First-principles data

Ag2CuPSe4 [I-4, No. 82]
functional: DFT-HSE06
formation energy: -0.23 eV/atom

RbKAuSb [P21/m, No. 11]
functional: DFT-HSE06
remark: doubtful: it includes the strain energy of another functional's geometry
formation energy: -0.55 eV/atom

Ca4N2HCl [R-3m]
functional: DFT (LDA)
formation energy: -1.45 eV/atom

CsGaPH [P3m1, No. 156]
functional: PET-MAD-S 1.6 (machine-learned potential)
formation energy: -0.45 eV/atom